2×2 Si(111) (adatoms plus rest atoms), clean, etch step CHF3(g) → CF2 (on 2 Si) + F (on 1 Si) + H (on 1 Si), with the surface's Si-Si parted (CHF3 breaking its C-F bond), simulation cell with a 1.54 nm² cross-section parallel to the surface / r²SCAN+rVV10 (remark: not checked against measurements) / ΔE_ads before reaction (negative if bound): -0.28 eV / reaction energy relative to the separated reactants: -2.89 eV